[r2SCAN+rVV10] rhombohedral CaSrSeS (space group R3m): bulk elastic modulus = 54 GPa
[r2SCAN meta-GGA] monoclinic In3MgBa2 (space group Cm): bulk elastic modulus = 32 GPa
[r2SCAN meta-GGA] Sr3Ni2Zn2P4 (space group P-3m1): bulk elastic modulus = 78 GPa
[r2SCAN meta-GGA] orthorhombic CaB2S4 (space group Cccm): bulk elastic modulus = 54 GPa
[r2SCAN+rVV10] monoclinic ScAuBaTe3 (space group P21/m): bulk elastic modulus = 38 GPa
[r2SCAN+U] cubic Cr4Cu3AgO12 (space group Im-3): bulk elastic modulus = 226 GPa
[r2SCAN meta-GGA] tetragonal Al3InAu2 (space group P-4m2): bulk elastic modulus = 107 GPa
[r2SCAN meta-GGA] La3ZnAl3Ge2 (space group P-62m): bulk elastic modulus = 71 GPa